We ran r²SCAN on a neutral Ti monovacancy in tetragonal TiCu₃S₄ [I-42m] (periodic cell with 32 atoms) and found that its mean outward shift of the defect site's first shell of neighbours is -0.014 Å and its largest shift of a host atom is 0.123 Å.
We ran r²SCAN on a neutral Mg vacancy (site 1 of 3) in MgCdS2 [P3m1] (48-atom cell) and found that its mean outward shift of the defect site's first shell of neighbours is 0.199 Å and its largest shift of a host atom is 0.343 Å.
We ran r²SCAN on a neutral C vacancy (site 2 of 2) in Nb2CN [P3m1] (32-atom cell) and found that its mean outward shift of the defect site's first shell of neighbours is 0.077 Å and its largest shift of a host atom is 0.111 Å.
When neutral antisite Se on the Sn sublattice in tetragonal LaSnSe [I4/mmm] (periodic cell with 30 atoms) is calculated with r²SCAN, the mean outward shift of the defect site's first shell of neighbours is 0.028 Å and the largest shift of a host atom is 0.057 Å.
When neutral antisite Al on the Si sublattice (site 2 of 3) in triclinic Co₃AlSi₅ [P-1] (periodic cell with 36 atoms) is calculated with r²SCAN, the mean outward shift of the defect site's first shell of neighbours is 0.068 Å and the largest shift of a host atom is 0.083 Å.
When a neutral Ni monovacancy in tetragonal ScPdNi₂ [P4/mmm] (periodic cell with 32 atoms) is calculated with PBEsol, the mean outward shift of the defect site's first shell of neighbours is 0.000 Å and the largest shift of a host atom is 0.103 Å.
We ran r²SCAN on a neutral Cu monovacancy in cubic Cu₃SbSe₄ [P-43m] (periodic cell with 32 atoms) and found that its mean outward shift of the defect site's first shell of neighbours is -0.057 Å and its largest shift of a host atom is 0.083 Å.
When neutral antisite Al on the Ta sublattice in orthorhombic Ta₂Zn₃Al₃ [Pmmm] (periodic cell with 32 atoms) is calculated with r²SCAN, the mean outward shift of the defect site's first shell of neighbours is -0.030 Å and the largest shift of a host atom is 0.050 Å.